[PBEsol+D3] gallium aluminum nitride Ga₃AlN₄ [No. 6], under 15 GPa: electron effective mass m* = 0.24 m_e
[DFT-PBEsol] yttrium indium nitride YInN₂ [No. 6]: electron effective mass m* = 0.15 m_e
[mBJ] C₄Ge₂Si₅Sn [No. 146] (remark: doubtful): electron effective mass m* = 0.42 m_e
[r2SCAN+rVV10] lanthanum lutetium tantalum oxide LaLuTa₂O₈ [No. 5], ε_biax = -1.2% in the (100) plane: electron effective mass m* = 1.51 m_e
[rSCAN] H2S [P42nm]: electron effective mass m* = 0.37 m_e
[DFT-PBEsol] zinc hafnium tin oxide Zn₂HfSnO₆ [No. 14], ε_biax = +1.5% in the (010) plane: electron effective mass m* = 0.26 m_e
[DFT-PBE] LaO₆Sb₂Sc [No. 160] (remark: doubtful): electron effective mass m* = 0.78 m_e
[DFT-PBE] As₂Cu₃I₂Ta [No. 35], ε_biax = -1.5% in the (010) plane: electron effective mass m* = 0.89 m_e
[DFT (LDA)] GaIn₃S₂Se₂ [No. 156]: electron effective mass m* = 0.08 m_e
[GLLB-SC] HfO2 [P42/nmc]: electron effective mass m* = 1.01 m_e
[DFT (LDA)] 2H-S₂Sn, ε_biax = +1.6% in the (0001) plane: electron effective mass m* = 0.36 m_e
[DFT-r2SCAN] tantalum oxide Ta₂O₅ [No. 65], +1.6% axial strain along [100] at fixed cross-section (remark: doubtful): electron effective mass m* = 0.43 m_e